First-principles data

In experiments on Sb (A7, R-3m), the work function is 4.56 eV (photoelectric). According to r²SCAN, the rhombohedral Sb (0001) surface [#166] (A7 structure, 19.4 Å slab, relaxed in the 1×1 cell, cut between atomic planes 2.37 Å apart) has a vacuum work function of 4.2 eV. At the PBEsol on HSE06 geometries level, a pair made of a Mg dopant on a Ga site and a H interstitial defect in zinc-blende GaAs (charge -1, spin 1/2, about Cs symmetry, nucleus: Mg with 1 H at 2.08 Å and 4 As at 2.53 to 2.58 Å, part of the defect, 2.08 Å from the atom with the most spin) (remark: this charge is never the stable one; not fully relaxed; the isotropic part lacks core polarization) shows an isotropic hyperfine constant a(²⁵Mg) of -2.14 MHz and an anisotropic ²⁵Mg hyperfine coupling constant b (A∥ = a + 2b) of -0.19 MHz. At the r2SCAN on r2SCAN+rVV10 geometries level, the reaction Al-O + H2 → Al-H + H-O of one molecule with one Al-O bond in vitreous Al2SiO5 (mean over 3 typical bonds) (remark: barely checked against measurements; a learned potential made the glass; probably about 0.2 eV too low, to judge by coupled cluster on molecules; the search is unsure in glasses with a metal; many such bonds gave no path; at some sites the attacked bond doesn't fully break; at some sites a higher saddle may lie on the way) shows a transition-state energy relative to the gas-phase molecule and pristine glass of 2.74 eV. According to ωB97M-V/SMD//B3LYP-D4, F⁻-induced Si-N bond rupture with NH4⁺ present in the Si(CH2SiH3)(OH)2-NHSiH3 cluster model of SiCN in aqueous media (3 further explicit waters, etchant at 1 mol/L, its parts already together, associative path) (remark: this method missed its lab check) has a ΔG(separated reactants → reactant complex) at 25 °C of 21.2 kJ/mol, a free energy of the Si–F bond-forming transition state TS1 relative to the isolated reactants at 25 °C of 48.4 kJ/mol, a relative Gibbs energy of intermediate 1 (adduct, 25 °C, separated reactants = 0) of 37.2 kJ/mol, a Gibbs free energy of the second transition state (H transfer) relative to the separated reactants at 25 °C of 51.5 kJ/mol, a G(INT2, adduct) − G(separated reactants) at 25 °C of 25.0 kJ/mol and a Gibbs free energy change for forming the third intermediate (adduct) from the isolated reactants at 25 °C of 35.7 kJ/mol. At the HSE06//r2SCAN+rVV10 level, the removal of one surface atom as SiI3(g) on clean p(2×2)-reconstructed Si(100) surface with asymmetric (buckled) dimers after uptake of 13.5 I atoms/nm² (1.18 nm² cell) (remark: not checked against measurements; a rebuilt layer, which a real surface needn't reach; an upper bound) shows a ΔE_rem (minimum over sites found, any ligands supplied by the surface) of 0.20 eV. At the r2SCAN on HSE06 geometries level, a pair made of a Mg dopant on a Si site and a Sc dopant on a Si site in 4H-SiC (4H polytype, charge -1, spin 1, on the hexagonal site of Si and the quasi-cubic site of Si, about C1 symmetry, nucleus: Sc with 4 C at 2.10 to 2.18 Å, part of the defect, 2.1 Å from the atom with the most spin) (remark: not checked against measurements; the ground state is unsure) shows a scandium-45 quadrupole coupling constant (QCC) of 9.56 MHz. According to r²SCAN, a Zn atom (bonded to 4 O; 3.66 Å from the defect) at an O vacancy holding one H (charge -1; as H on metal; the missing O was bonded to 3 Ga and 1 Zn; nearest metals Ga at 1.6 Å, Ga at 1.7 Å, Ga at 2.3 Å, Zn at 2.6 Å and Ga at 3.4 Å) in amorphous Ga-Zn oxide (Ga:Zn = 5:1) (remark: such values missed their lab check; a learned potential made the glass; metals trap two of the electrons) has a zinc-67 quadrupolar coupling C_Q of -17.3 MHz and a ηQ of 0.68. According to r2SCAN+rVV10, the initially bare monoclinic WO3 (001) surface at a HCl coverage of 0.9 nm⁻² (1.08 nm² cell) (remark: from a provisional projection) has a ⟨ICOHP⟩ of H–O bonds, added H bound to 1 O of -8.20 eV and an ICOBI-derived mean bond order of H–O bonds formed by added H having 1 O in the first coordination shell of 0.63. At the HSE06 ΔSCF level, an O atom (bonded to 2 Al at 1.75 to 1.77 Å with an angle of 110°; 4.8 Å into the amorphous Al2O3 from the interface) in a stack of amorphous HfO2/amorphous Al2O3 heterostructure (remark: atoms' shifts narrowly missed their lab check; one small model of the interface) shows an O 1s core-level shift with respect to the mean binding energy in the a-Al2O3 interior of -0.46 eV. According to PBEsol, a (111)-oriented rock-salt MgO/BeO superlattice (4 and 2 cation planes in turn, stress-free, space group P21/m, pseudocubic axes a ≤ b ≤ c) (remark: the same calculation in PBEsol on the r2SCAN+rVV10 structure missed its lab check) has an electronic contribution to the permittivity along a of 3.10, an ion-clamped dielectric constant along b of 3.10 and an ε∞ along c of 3.10. According to r2SCAN on HSE06 geometries, Ga on P's site in zinc-blende InP [F-43m] (charge -1, spin 1/2, about C1 symmetry, nucleus: P with 4 In at 2.56 to 2.57 Å, 4.24 Å from the atom with the most spin) (remark: the isotropic part lacks core polarization) has an isotropic ³¹P hyperfine coupling constant of 69.8 MHz and a ³¹P anisotropic hyperfine coupling constant b (A∥ = a + 2b) of 19.1 MHz. According to HSE06, a pair made of a Ge dopant on a La site and a N dopant on an O site in A-La2O3 (in its lowest form at each charge) (remark: not checked against measurements) has a P_min (q = 0), lowest principal value of the elastic dipole tensor Pij (P > 0 for expansion) of -5.8 eV, a second-largest principal component of the elastic dipole tensor for charge state 0 (positive if the defect expands the lattice) of -5.7 eV and an elastic dipole tensor, max. principal value (q = 0, > 0 for expansion) of 3.5 eV. At the ωB97M-V//ωB97X-D3(BJ) level, the gas-phase abstraction Co(tmeda)Cl2 + O → Co(CH3N(CH2)CH2CH2N(CH3)CH3)Cl2 + OH (tmeda: tetramethylethylenediamine) (remark: this method missed its lab check on activation energies; a far lower saddle may exist) shows an enthalpy of activation at 298 K relative to the separated reactants on the quartet path of -50.3 kJ/mol. According to harmonic transition-state theory on RPBE//rev-vdW-DF2, Al(C2H5)* → Al* + C2H5* on the Al-terminated Ni2Al3(10-11) surface (remark: the barrier may be too low, as DFT didn't follow the whole path) has a log10(kf/s⁻¹) at 200 °C of 2.7, a log10(kf/s⁻¹) at 300 °C of 4.5, a log10(kf/s⁻¹) at 400 °C of 5.7 and a log10 of the reverse rate constant in s⁻¹ at 300 °C, per site at unit coverages of 3.7. According to r2SCAN + transition-state theory with a kT/h prefactor, an O vacancy near the interface of HfO2 on Si(001) (1.0 Å into the amorphous HfO2 from interface 2, the lower (001) face of Si against HfO2, total charge 0, reaction: the O vacancy + H2 → 2 H on its cations) (remark: one path at one site in one model; the H2 is bound to the site; may include a change elsewhere in the stack; not checked against measurements) has a zero-point-corrected log10 of the reverse reaction rate in s⁻¹ at 125 °C of -3.0 and a zero-point-corrected log10 of the reverse reaction rate in s⁻¹ at 400 °C of 3.7. According to RPBE//rev-vdW-DF2, NiF2* dissociation to NiF* and F* on NiSi(010) with mixed Ni/Si termination (indexed with b < a < c) (remark: this method puts whole depositions too far uphill) has a ΔrE for separately adsorbed species of -1.53 eV. According to HSE06, a P dopant on an O site in monoclinic Ga2O3 (on the O site with 3 Ga neighbours at a mean 1.91 Å, net spin 0 μB at charge +1 and 1 μB at charge 0, in a metastable form at charge +1) (remark: one charge is never the lowest (negative U)) has a ΔQ in the one-dimensional configuration coordinate diagram (+1/0) of 5.75 amu^½ Å and a max. atomic displacement, +1/0 of 0.89 Å. According to TASK, Ga on Si's site near the interface of Si3N4 on the polar faces of GaN (5.6 Å into the amorphous Si3N4 from interface 1, the Ga face, (0001), of GaN against Si3N4, at a site bonded to 4 N) (remark: one site in one model; a metastable level in HSE06; the glass itself may hold the carrier; the same calculation in HSE06 missed its lab check) has a trap energy ET − EV for the 0/-1 transition, with respect to the GaN valence band of 0.99 eV. According to HSE06 ΔSCF on r2SCAN+rVV10 geometries, an Al atom (in C4H10AlO3; bonded to 2 C, and to 2 O of the surface) of the adsorbed product of the step O-AlEt2* + O3 → O-AlEt(CH2CH2-OOOH)* (earlier: AlEt3 monomer binds at O-H and loses Et as C2H6) on α-cristobalite SiO2(101) slab with single (Q3) silanols at a coverage of 4.9 nm⁻² (coverage 0.61 per nm²) (remark: not checked against measurements; the product may have lower forms) has an Al 2p3/2 core-level shift (CLS) referenced to Al with 3 bonded C neighbors in the isolated AlEt3 molecule of 0.13 eV. According to r2SCAN ΔSCF on r2SCAN+rVV10 geometries, a surface Pt atom (bonded to 9 Pt, and to C of the adsorbate; 0.1 Å above the adsorbate-free surface's top heavy atom) beside intact adsorbed hexafluoroacetylacetone (enol) on bare Pt(111) (coverage 0.94 per nm²) (remark: its lab check passed, but had no case like this) has an EB(Pt 4f7/2) (EF = 0, calibrated to one experimental line) of 71.43 eV, a Pt 4f7/2 chemical shift referenced to the substrate's own Pt 4f7/2 line of 0.37 eV, a Pt 4f7/2 core-level shift excluding final-state screening, relative to the same line of the substrate of -0.06 eV and a screening component of the substrate-referenced platinum 4f7/2 binding-energy shift of 0.43 eV. According to transition-state theory on r2SCAN+rVV10, a single W adatom on Cu(111) with Ni in a quarter of its top layer (remark: not checked against measurements; the added element's arrangement is assumed) has a surface-diffusion hop rate per path, lowest-barrier direction, 25 °C of 2.6 s⁻¹, a surface-diffusion hop rate per path, lowest-barrier direction, 100 °C of 620 s⁻¹, a surface-diffusion hop rate per path, lowest-barrier direction, 250 °C of 320000 s⁻¹ and a surface-diffusion hop rate per path, lowest-barrier direction, 400 °C of 1e+07 s⁻¹. At the DD-PBE0 on HSE06 geometries level, N on O's site next to N on O's site in MgO [Fm-3m] (charge +2, spin 1, about D2h symmetry, nucleus: O with 6 Mg at 1.91 to 2.17 Å, 3.17 Å from the atom with the most spin, mean of 4 alike) shows a Fermi contact hyperfine coupling a_iso of ¹⁷O of -1.23 MHz, a uniaxial hyperfine constant b of the oxygen-17 nucleus (A∥ = a + 2b) of -0.77 MHz, an e²qQ/h for ¹⁷O of -0.61 MHz and an atomic spin population (Voronoi partitioning) of 0.007 electrons. According to PBEsol, the band of the O-H stretch of OH bonded to two Al (2 modes per cell) at the reacting site before the step O-H* + (O)2HfCl2* → (O)3HfCl* + HCl (earlier: HfCl4 binds at O-H and loses Cl as HCl, then the grafted group loses Cl as HCl to another O-H) on hydroxylated α-Al2O3(0001) slab bearing 15.3 bridging OH per square nanometer of surface (1.4 nm² cell) (remark: such values missed their lab check in r2SCAN+rVV10) has an intensity-weighted average harmonic wavenumber of 3668 cm⁻¹. At the HSE06 level, a pair made of a Ga dopant on a Zr site and a N dopant on an O site in baddeleyite (ZrO2) (charge +1, spin 1/2, on the O site with 3 Zr at a mean 2.09 Å, about C1 symmetry, nucleus: Zr with 6 O at 2.03 to 2.30 Å and 1 N at 2.23 Å, 2.23 Å from the atom with the most spin) (remark: this charge is never the stable one; the isotropic part is numerically unsure by about 3 MHz; the isotropic part lacks core polarization) shows a smallest-magnitude principal value of the ⁹¹Zr hyperfine tensor of 6.99 MHz, a ⁹¹Zr principal hyperfine coupling constant of intermediate magnitude of 7.36 MHz and a largest-magnitude principal value of the ⁹¹Zr hyperfine tensor of 8.67 MHz. According to BEEF-vdW on rescaled rev-vdW-DF2 geometries, a single niobium solute atom on a substitutional site 5.2 Å below the (110) surface of rhodium (remark: the same calculation in rev-vdW-DF2 missed its lab check on pure metals) has a substitution energy E_sub (Nb on the Rh site, elemental solid reference states) of -1.90 eV. According to G0W0@ωB97X-D3(BJ)//ωB97X-D3(BJ), gaseous MnCp(CO)2(PH3) (name: dicarbonyl(cyclopentadienyl)(phosphine)manganese) (remark: not checked against measurements) has a binding energy of occupied level 19 counted down from the HOMO, degenerate levels counted once of 18.2 eV, a binding energy of occupied level 20 counted down from the HOMO, degenerate levels counted once of 21.5 eV, a binding energy of occupied level 21 counted down from the HOMO, degenerate levels counted once of 22.8 eV, a binding energy of occupied level 22 counted down from the HOMO, degenerate levels counted once of 27.2 eV and a binding energy of occupied level 23 counted down from the HOMO, degenerate levels counted once of 33.5 eV. According to HSE06 on r2SCAN geometries, the recoil ejection of SiO from the surface of 2×1-reconstructed Si0.5Ge0.5(100) with one H on each dimer atom, modified by adding O at 13.1 per nm² (kick along the outward normal to the group SiO as a whole with ligands that it shared with its neighbours, which has 3 Si-O and 1 O-Si bonds to the surface and whose Si lies 4.83 Å below the highest atom, 1.22 nm² cell at 0 K) (remark: not checked against measurements) has an unrelaxed removal energy of neutral SiO (all atoms fixed) of 16.39 eV. At the r2SCAN+rVV10//rev-vdW-DF2 level, Nb on NbSi2(10-12), Si-terminated and precovered with 15.6 Si adatoms/nm² (1.53 nm² cell) (remark: the same calculation in rev-vdW-DF2 missed its lab check on clean surfaces; the surface itself rearranges; the layer rearranges into a lower form than its reference; an adsorbed state may be short-lived; the layer has a lower arrangement that the search missed; the layer is metastable) shows a formation energy referenced to solid Nb of -1.28 eV and a shift in adsorption energy vs. the clean surface (positive if weaker) of -1.23 eV. At the G0W0@ωB97X-D3(BJ)//ωB97X-D3(BJ) level, gaseous GeI (name: iodogermylidyne radical) (remark: not checked against measurements) shows a binding energy of occupied level 1 counted down from the HOMO, degenerate levels counted once of 7.3 eV, a binding energy of occupied level 2 counted down from the HOMO, degenerate levels counted once of 10.0 eV, a binding energy of occupied level 3 counted down from the HOMO, degenerate levels counted once of 10.2 eV, a binding energy of occupied level 4 counted down from the HOMO, degenerate levels counted once of 10.4 eV, a binding energy of occupied level 5 counted down from the HOMO, degenerate levels counted once of 10.5 eV and a binding energy of occupied level 6 counted down from the HOMO, degenerate levels counted once of 15.2 eV. At the PBEsol level, an adsorbed Sn6 cluster on the basal plane of monolayer 1T-SnS2 (lowest form found, unreacted with the surface) (remark: the same calculation in r2SCAN+rVV10 missed its lab check) shows a cluster binding energy per atom vs. separated adatoms on the surface (positive = bound) of 0.14 eV, a reaction energy for cluster(N) → cluster(N−1) + isolated adatom, all adsorbed of 0.39 eV, a fragmentation energy into adsorbed clusters of 4 and 2 atoms of 0.62 eV and a fragmentation energy into adsorbed clusters of 3 and 3 atoms of 0.78 eV. At the LC-ωPBE-D3(BJ)/SMD//B3LYP-D4 level, the aqueous cleavage of the Si-O bond of Si(OH)3-OAs(OH)2 (a cluster model of arsenic-doped oxide) by HF2⁻ with NH4⁺ (3 further explicit waters, etchant at 1 mol/L, its parts already together, associative path) (remark: this method missed its lab check) shows a Gibbs free energy of activation ΔG‡ at 25 °C for the greatest climb from the reactants or any previously reached minimum of 45.5 kJ/mol and a log10 of the per-bond transition state theory rate in s⁻¹ at 25 °C with 1 M preformed etchant complex of 4.8. According to HSE06, a pair made of a Sn dopant on a Ga site and a H interstitial defect in wurtzite GaN (in its lowest form at each charge) (remark: not checked against measurements) has a relaxation volume in charge state 0 of 9.4 Å3, a rate of change of formation energy with (001) in-plane biaxial tensile strain at charge 0 of -150 meV/%, a strain derivative of the defect formation energy for uniaxial stress along [100] (tensile strain positive), charge state 0, minimum over defect orientations of -59 meV/% and a dE_f/dε for uniaxial stress ∥ [100] (ε > 0 in tension, q = 0, max. over orientations) of -47 meV/%.